Computed values

We ran rev-vdW-DF2 on loss of one H from BHOC(CH3)(CHC(CH3)(O))* to form BOC(CH3)(CHC(CH3)(O))* and H* on nickel (111) and found that its B-H distance in the transition state (breaking bond) is 2.02 Å, its magnitude of the transition state's imaginary frequency (rigid slab) is 556 cm-1, its net Bader charge on the adsorbate in the transition state is -0.48 e and its zero-point correction to the forward barrier is -0.09 eV.